Calculated properties

Q: What does r²SCAN+rVV10 give for the band of the O-H stretch of OH bonded to Hf (the 3rd highest in wavenumber of 3 such; one mode per cell) at the reacting site before the step Hf-O-H* + SiMe3(NMe2) → Hf-O-SiMe3* + HNMe2 (earlier: HfCl4 binds at O-H and loses Cl as HCl, then H2O replaces the grafted group's Cl with OH, releasing HCl (three times)) on α-cristobalite SiO2(101) with 4.9 single silanols per nm² (1.6 nm² cell)?
A: The ⟨d⟩ of the stretching bonds is 0.962 Å and the Cartesian interatomic force constant along the bond is 49.6 eV/Å².

Q: What does HSE06 give for a Si dangling bond (backed by three O) with added CH3 near the interface of SiO2 on Si0.75Ge0.25(110) strained to Si (4.3 Å into the amorphous SiO2 from interface 2) (remark: one site in one model; shallow levels aren't counted; a lower structure may be missing)?
A: The thermodynamically stable charge state for all Fermi levels in the Si0.75Ge0.25 gap is 0.00 e.

Q: What does HSE06 give for a Na dopant on an Al site (Na_{Al}) in luzonite-type Ga3AlAs4 (an ordered alloy)?
A: The most positive thermodynamically stable charge state is 0.00 e and the minimum stable charge state is -2 e.

Task: estimate the r²SCAN result for Na interstitial at the C core of the vacancy-type Frank partial in SiC (carborundum) (P6_3mc) (4H polytype, Burgers vector 1/4[0001], line along ⟨11-20⟩, fault plane (0001), lowest core structure found, one defect per 12.3 Å of line).
Answer: dNN(Na), bulk, q = +1 2.09 Å and q_Löwdin(Na), bulk, defect charge +1 0.82 e

Q: What does r²SCAN+rVV10 give for the reaction NH2* → NH* + H* (ligand's decomposition on a metal; following NH3 → NH2* + H) on uncovered Ir(111) surface (1.02 nm² cell)?
A: The Bader atomic charge Q(N) of the reacting atom in the transition-state structure is -0.98 e and the Bader atomic charge Q(H) of the reacting atom in the transition-state structure is 0.15 e.

Q: What does PBEsol on HSE06 geometries give for the Ga-La pair (Ga_{Al}–La_{Al}) in corundum (aluminium oxide) (charge +2, spin 1, about C1 symmetry, nucleus: O with 4 Al at 1.85 to 2.00 Å, 2.51 Å from the atom with the most spin)?
A: The ¹⁷O isotropic hyperfine coupling constant is -2.48 MHz, the ¹⁷O anisotropic HFCC A_aniso (A∥ = A_iso + 2A_aniso) is -6.19 MHz, the ¹⁷O CQ is 1.41 MHz and the Voronoi atomic spin population ρ is 0.075 electrons.

Q: What does TASK on r²SCAN geometries give for Si3Ge (P-4m2) with a substitutional Sb concentration of 1.9×10²⁰/cm³ (0.521% of Si lattice sites) (ordered alloy, periodic array of neutral dopants, site beside 2 Si and 2 Ge, at the undoped r2SCAN lattice, site symmetry mm2, no spin-orbit coupling) (remark: not checked against measurements; another form is close in energy, and other methods may prefer it; the sampled k-points may miss some valleys)?
A: The EF relative to the CB edge is 0.269 eV.

Task: estimate the r²SCAN result for Si3Ge (P-4m2) with a substitutional N concentration of 1.9×10²⁰/cm³ (1.56% of Ge lattice sites) (ordered alloy, periodic array of neutral dopants, at the undoped r2SCAN lattice, site symmetry m, no spin-orbit coupling) (remark: not checked against measurements; another form is close in energy, and other methods may prefer it).
Answer: energy of the conduction-band valley at fractional position 0.33 along the Γ→Z line relative to the conduction-band minimum, undoped host 0.189 eV

Q: What does rev-vdW-DF2 give for interstitially dissolved sulfur just under the stepped (211) face of rhodium (1.4 S atoms/nm², most stable site 2.15 to 4.3 Å deep) (remark: metastable, as a structure with a displaced host atom lies lower)?
A: The S vibrational frequency (lowest of three modes, frozen lattice) is 427 cm⁻¹, the ν_mid(S) (middle of 3 modes, fixed host) is 450 cm⁻¹ and the highest of the three vibrational frequencies of S (host atoms fixed) is 466 cm⁻¹.

Task: estimate the RPBE result for diffusion of the pair of substitutional P and a vacancy on Si sites along the Σ5 (310)[001] symmetric tilt grain boundary in fluorite NiSi2 (remark: not checked against measurements).
Answer: point-defect segregation energy from bulk NiSi2 (negative if exothermic) -0.70 eV

Q: What does HSE06 give for a Si dopant on an In site (Si_{In}) in InAl3As4 (P-43m) (an ordered alloy) (remark: a charge may not be stable; a further charge may be stable; this method missed its lab check)?
A: The most positive thermodynamically stable charge state is 1 e and the minimum stable charge state is -1 e.

Task: estimate the r²SCAN result for interstitial Au (Au_{i}) in zircon (ZrSiO4).
Answer: Bader charge of the Au atom in charge state +4 1.29 e, Bader charge of the Au atom in charge state +3 1.09 e, Bader charge of the Au atom in charge state +2 0.72 e and Bader charge of the Au atom in charge state +1 0.33 e

Task: estimate the harmonic transition-state theory on optB88-vdW//rev-vdW-DF2 result for the reaction SiH3CH3* → CH3* + SiH3* on Si-terminated CoSi2(111) precovered with 4.0 (Cp) per nm² (1.49 nm² cell) (remark: the same calculation in rev-vdW-DF2 missed its lab check on clean surfaces' barriers; the layer has a lower arrangement that the search missed; the barrier may be too high, as the path starts above the reactants' lowest state; a structure isn't fully relaxed; the barrier may be too low, as DFT didn't follow the whole path).
Answer: base-10 logarithm of the forward reaction rate constant in s⁻¹ at 200 °C -14.7, base-10 logarithm of the forward reaction rate constant in s⁻¹ at 300 °C -9.7, base-10 logarithm of the forward reaction rate constant in s⁻¹ at 400 °C -6.3 and log10(reaction probability per collision from the gas) at 300 °C, site blocking by the layer ignored -21.2

Task: estimate the r²SCAN+rVV10 result for Bi on Sb's site in orthorhombic Sb2Se3 (Pnma) (on the 4c site with 6 Se neighbours at a mean 2.95 Å).
Answer: minimum Bi–Se interatomic distance in charge state +2 2.80 Å and distance of the Bi atom from the lattice site, charge +2 0.51 Å

Task: estimate the r²SCAN result for an In atom (bonded to 5 O and 1 H; to 7 O without the defect; 2.44 Å from the defect) at an O vacancy holding one H (charge +1; as H on metal; the missing O was bonded to 1 In and 2 Ga; nearest metals Ga at 1.9 Å, Ga at 2.5 Å, In at 2.6 Å, In at 2.9 Å and Ga at 3.6 Å) in indium gallium oxide (amorphous, 2 In per 1 Ga) (remark: not checked against measurements; a learned potential made the glass; without the cell's charged background, about 0.2 eV higher per unit of positive charge; with the core hole its sign may differ).
Answer: initial-state chemical shift of the In 1s binding energy from its mean in the defect-free film 0.08 eV and initial-state indium 1s core-electron binding energy minus that of the same atom without the defect 0.04 eV

Task: estimate the HSE06 result for a Ru dopant on a Ti site (Ru_{Ti}) in rutile titania (charge 0, spin 1, about D2h symmetry, nucleus: O with 3 Ti at 1.91 to 1.99 Å, 5.39 Å from the atom with the most spin, mean of 4 alike).
Answer: ¹⁷O isotropic hyperfine coupling constant -0.23 MHz, ¹⁷O anisotropic HFCC A_aniso (A∥ = A_iso + 2A_aniso) -0.23 MHz, Voronoi atomic spin population ρ 0.003 electrons and local p-channel spin population (PAW-sphere projection) 0.002 electrons

Q: What does transition-state theory with Eckart tunneling on r²SCAN-D4//ωB97X-D3(BJ) give for the protonolysis reaction AlH(CH3)2(g) + HBr(g) → AlH(CH3)Br(g) + CH4(g) (remark: the same calculation in ωB97M-V missed its lab check on rates)?
A: The log10(k∞/cm³ molecule⁻¹ s⁻¹) at 100 °C is -11.0, the log10(k∞/cm³ molecule⁻¹ s⁻¹) at 200 °C is -11.4, the log10(k∞/cm³ molecule⁻¹ s⁻¹) at 300 °C is -11.6 and the log10(k∞/cm³ molecule⁻¹ s⁻¹) at 400 °C is -11.7.

Task: estimate the DD-PBE0 result for oxygen vacancy in amorphous In–Ga–Zn–O (In:Ga:Zn = 10:1:1) (25 sampled sites that can trap electrons, Fermi level at the conduction band minimum) (remark: a learned potential made the glass; not checked against measurements).
Answer: proportion of sites with a stable charge of +2 80 % and proportion of sites with a stable charge of 0 20 %

Q: What does r²SCAN+rVV10 with HSE06 band edges give for a C dopant on an Al site (C_{Al}) in GaAlSb2 (P-4m2) (an ordered alloy, with the pure elements as reservoirs) (remark: not checked against measurements)?
A: The energy of defect formation with the Fermi level at the gap centre is 4.50 eV and the ground-state defect charge for EF − EV = Eg/2 is 1 e.

Q: What does HISS + one-dimensional multiphonon theory with HSE06 coupling give for a substitutional Ir dopant (Ir_{Si}) in Si (elemental silicon) (net spin 0 μB at charge +1 and 1 μB at charge 0) (remark: from an extrapolated curve; other routes probably dominate; such values missed their lab check badly, and real capture can be far faster)?
A: The electron capture cross section by direct multiphonon emission at 300 K for the defect in charge state +1 is 7.9e-20 cm² and the hole capture cross section by direct multiphonon emission at 300 K for the defect in charge state 0 is 1.4e-22 cm².

Task: estimate the r²SCAN with half a core hole result for an O atom (of a hydroxyl; neighbours Ga at 2.05 Å (which has 6 O), Ga at 2.12 Å (5 O), Ga at 2.19 Å (5 O); H at 0.979 Å; 0.98 Å from the defect) at interstitial H (charge +1; as a hydroxyl; nearest metals Ga at 2.5 Å, Ga at 2.5 Å, Ga at 2.6 Å, Ga at 2.8 Å and Ga at 2.8 Å) in am-Ga2O3 (1 eV broadening, energy scale calibrated to ZnO's measured peak) (remark: not checked against measurements; a learned potential made the glass).
Answer: absolute height of the 1st of 2 peaks in the oxygen K-edge absorption spectrum 1.18 Mb and absolute height of the 2nd of 2 peaks in the oxygen K-edge absorption spectrum 1.58 Mb

Q: What does rev-vdW-DF2 give for HCHO adsorbed on the Ru(0001) surface precovered with 11.8 × 10^14 F atoms/cm² (1.02 nm² cell)?
A: The nearest surface Ru distance from adsorbate O is 2.08 Å, the d(C–H) in the adsorbate is 1.10 Å and the d(C–O) in the adsorbate is 1.23 Å.

Task: estimate the r²SCAN result for a Ga atom (neighbours O at 1.85, 1.88 and 1.93 Å; nearest metal Ga at 3.09 Å; 1.75 Å from the defect) with the most spin in its sphere at an O vacancy holding one H (charge 0; as H on metal; the missing O was bonded to 1 In, 2 Ga and 1 Zn; nearest metals Ga at 1.8 Å, In at 1.9 Å, Zn at 2.6 Å, Ga at 2.6 Å and In at 3.6 Å) in a-InGaZnO (In:Ga:Zn = 1:2:1) (remark: a learned potential made the glass; this form is never the stable one in HSE06).
Answer: Ns↑ − Ns↓ in the atom's PAW sphere 0.088 electrons, l = 1 projected spin population in the atom's PAW augmentation sphere 0.089 electrons and d-orbital spin population in the atom's PAW sphere 0.006 electrons

Q: What does r²SCAN give for the N-H pair (N_{C}–H_{i}) in C (carbon) (Fd-3m) (net spin 1 μB at charge +1 and 0 μB at charge 0)?
A: The generalised configuration coordinate offset ΔQ between the +1 and 0 charge states is 0.59 amu^½ Å and the maximum displacement of any atom between the q = +1 and q = 0 geometries is 0.12 Å.